Computed values

| Formula | Symmetry | Case | Functional | Result | experimental value |
|---|---|---|---|---|---|
| Lu3SbS6 | C2/c | (010) surface | r²SCAN+rVV10 | ionisation energy 5.97 eV | - |
| Na2MoO4 | Fd-3m | - | evGW0 | calculated band gap 7.83 eV | optical gap = 4.57 eV (absorption edge from [F(R)hv]^2 plot, UV-Vis diffuse reflectance) |
| Ni2Pt4Al2H | Pm | - | r2SCAN meta-GGA | formation energy from the elements -0.54 eV per atom | - |
| GaN: GaN with 2 Mg added, and 2 Ga and 1 N removed, in charge state −1, structure dc93dd | - | - | PBEsol | E_rel (start = 0) -0.54 eV | - |